| Compound | Symmetry | Case | Method | Remark | Change in the rigid work of separation per Sc atom (from the pure crystal's) [eV] | Peak traction (in rigid separation, estimated at r2SCAN's peak opening) [GPa] | Relative change in the peak traction (from the pure crystal's, estimated at r2SCAN's peak opening) [%] |
|---|---|---|---|---|---|---|---|
| molybdenum silicide MoSi2 | I4/mmm | cleavage along a (001) plane doped with Sc at Mo sites, C11b, Sc areal density 2.44 atoms/nm², i.e. 1 per 4 primitive cells of the cleavage plane, no net charge, cleavage between layers separated by 1.33 Å, symmetric Si termination | r2SCAN+rVV10 on r2SCAN geometries | not checked against measurements | -1.20 | 33.4 | -8.0 |